Calculated properties

Pt4B [P4/nmm] / r2SCAN / crystallographic density D<sub>x</sub> 18.87 g/cm^3 / E<sub>compound</sub> − E<sub>competing</sub> phases 61 meV/atom / cohesion energy 5.91 eV atom⁻¹ / DOS at the Fermi level 0.54 per eV per atom
Sc5Bi4Se [C2/m] / r2SCAN / crystallographic density D<sub>x</sub> 7.35 g/cm^3 / E<sub>compound</sub> − E<sub>competing</sub> phases 34 meV/atom / cohesion energy 4.19 eV atom⁻¹ / DOS at the Fermi level 0.30 per eV per atom
Nb<sub>4</sub>Ag<sub>2</sub>O<sub>11</sub> [No. 9] / r2SCAN / crystallographic density D<sub>x</sub> 6.09 g/cm^3 / E<sub>compound</sub> − E<sub>competing</sub> phases 4 meV/atom / cohesion energy 6.11 eV atom⁻¹
ordered AlSb<sub>0.75</sub>As<sub>0.25</sub> [No. 215] / r²SCAN+rVV10 / crystallographic density D<sub>x</sub> 4.14 g/cm^3 / E<sub>compound</sub> − E<sub>competing</sub> phases 25 meV/atom / cohesion energy 3.61 eV atom⁻¹
Ta2Ru6B [Fm-3m] / r2SCAN / crystallographic density D<sub>x</sub> 13.21 g/cm^3 / E<sub>compound</sub> − E<sub>competing</sub> phases 14 meV/atom / cohesion energy 7.00 eV atom⁻¹ / DOS at the Fermi level 0.62 per eV per atom
Ta<sub>2</sub>CaLiO<sub>6</sub>F [No. 74] / r2SCAN / crystallographic density D<sub>x</sub> 6.26 g/cm^3 / E<sub>compound</sub> − E<sub>competing</sub> phases 40 meV/atom / cohesion energy 6.64 eV atom⁻¹
Ge2Te3 [P-1] / r²SCAN+rVV10 / crystallographic density D<sub>x</sub> 5.05 g/cm^3 / E<sub>compound</sub> − E<sub>competing</sub> phases 42 meV/atom / cohesion energy 3.14 eV atom⁻¹
Ca2PtAg [P21/m] / r2SCAN / crystallographic density D<sub>x</sub> 6.52 g/cm^3 / E<sub>compound</sub> − E<sub>competing</sub> phases -1 meV/atom / cohesion energy 3.85 eV atom⁻¹ / DOS at the Fermi level 0.35 per eV per atom
BiNbO4 [Pbcn] / r²SCAN+rVV10 / crystallographic density D<sub>x</sub> 7.22 g/cm^3 / E<sub>compound</sub> − E<sub>competing</sub> phases 26 meV/atom / cohesion energy 5.78 eV atom⁻¹ [observed: BiNbO4 (phase not stated): density 7.297 g/cm³ (from XRD lattice parameters)]
Rb2OsO5 [I4mm] / r2SCAN / crystallographic density D<sub>x</sub> 4.53 g/cm^3 / E<sub>compound</sub> − E<sub>competing</sub> phases 34 meV/atom / cohesion energy 4.41 eV atom⁻¹
Co<sub>4</sub>Mn<sub>3</sub>Si [No. 166] / r2SCAN / crystallographic density D<sub>x</sub> 7.96 g/cm^3 / E<sub>compound</sub> − E<sub>competing</sub> phases 36 meV/atom / cohesion energy 4.46 eV atom⁻¹ / DOS at the Fermi level 0.54 per eV per atom
Zn<sub>4</sub>RhNi<sub>3</sub> [No. 47] / r2SCAN / crystallographic density D<sub>x</sub> 9.31 g/cm^3 / E<sub>compound</sub> − E<sub>competing</sub> phases 3 meV/atom / cohesion energy 3.47 eV atom⁻¹ / DOS at the Fermi level 0.26 per eV per atom